DFT results

1. zirconium tantalum carbide (ZrTaC2) (space group P4/mmm, no. 123), (110) slab, 4.6 Å thick film: DFT-PBE E_vac − EF 3.23 eV
2. Li2AgPd intermetallic (space group Fm-3m, no. 225), (110) slab, 6.3 Å thick film: DFT (LDA) (remark: doubtful) N(E) within ~0.2 eV of EF 0.299 states/eV per atom
3. GeCrTe3 (space group R-3), sheet, 2 layers: LDA+U net spin moment 0.60 μ_B/atom
4. Ge2STe(010) slab (space group Cm, no. 8), 4.0 Å thick film: rSCAN CBM depth below vacuum 4.05 eV
5. AlB2-type YSi2: DFT-PBEsol N(E) within ~0.4 eV of EF 0.523 states/eV per atom
6. strontium aluminum tantalum oxide (Sr4AlTaO8) (space group C2/m, no. 12), nitrogen dopant on an oxygen site (N_O) (next to 1 Ta), 6.25% N-doped: DFT-PBE (remark: doubtful) maximum site-projected spin moment 0.546 μ_B
7. ζ-Fe2N-type W2C(001) slab, 7.8 Å thick film: r2SCAN+SOC E_vac − EF 3.98 eV; vs lab value: W2C (phase not stated): work function = 4.58 eV (Richardson constant 190 A/cm2K2)
8. GdY5 intermetallic (space group Amm2, no. 38), scandium dopant on a gadolinium site (Sc_Gd), 16.7% Sc-doped: DFT-PBEsol N(E) within ~0.4 eV of EF 1.718 states/eV per atom, spin polarisation of the electronic states near the Fermi level -6.37 %, total magnetization of the cell 39.3 μ_B, maximum site-projected spin moment 7.301 μ_B
9. alpha′-CoFe(110) slab, 12.1 Å thick film: DFT (LDA) net spin moment 2.21 μ_B/atom
10. magnesium zinc oxide (MgZnO2) (space group Cmmm, no. 65), neutral magnesium vacancy defect (Vac_Mg), 32 atoms/cell: DFT (r2SCAN) total magnetization of the cell 2 μ_B, maximum site-projected spin moment 0.370 μ_B
11. LaYV2O8 (space group I-4m2), (100) surface, 7.3 Å film: DFT-PBEsol γ_surf 0.48 J/m2
12. GaAl2Sb2As (space group Cm, no. 8), germanium dopant on an aluminum site (Ge_Al), 1 out of 10: DFT-PBE (remark: doubtful) computed width of the largest electronic gap close to EF 0.201 eV